Calculated properties

formula & space group & system & functional & remark & transverse orbital magnetoresistance Δρ/ρ (averaged over three axes, with field times mean free path at 100 T nm) [%] & transverse orbital magnetoresistance Δρ/ρ (averaged over three axes, with field times mean free path at 1000 T nm) [%] & longitudinal orbital magnetoresistance Δρ/ρ (averaged over three axes, with field times mean free path at 100 T nm) [%] & longitudinal orbital magnetoresistance Δρ/ρ (averaged over three axes, with field times mean free path at 1000 T nm) [%] \\
\hline
merenskyite (PdTe2) & - & r2SCAN structure & HSE06 + Boltzmann transport with a constant mean free path & not checked against measurements; without dispersion, so weakly bound layers or chains may lie too far apart & 2.2 & 62 & 1.6 & 47 \\
ullmannite-type PdSbS & P213 & r2SCAN structure & LAK + Boltzmann transport with a constant mean free path & not checked against measurements & 1.4 & 78 & 0.42 & 13 \\
Fe3Al2Si4 & Cmcm & r2SCAN structure, axes a < c < b & r2SCAN + Boltzmann transport with a constant mean free path & not checked against measurements & 0.46 & 32 & 0.12 & 4.1 \\
LaRhGe3 & I4mm & r2SCAN structure & r2SCAN + Boltzmann transport with a constant mean free path & not checked against measurements & 1.2 & 35 & 0.63 & 13 \\
Pt2Sn3 & P63/mmc & r2SCAN structure & r2SCAN + SOC + Boltzmann transport with a constant mean free path & not checked against measurements & 1.9 & 65 & 0.51 & 9.2 \\
body-centered cubic Li & - & r2SCAN structure & HSE06 + Boltzmann transport with a constant mean free path & not checked against measurements & 0.001 & 0.095 & 0.001 & 0.080 \\
Nb3Si & I-4 & r2SCAN structure & LAK + Boltzmann transport with a constant mean free path & not checked against measurements & 4.1 & 90 & 1.6 & 28 \\
Zr2CS MAX phase & - & r2SCAN structure & r2SCAN + Boltzmann transport with a constant mean free path & not checked against measurements & 3.2 & 100 & 1.4 & 25 \\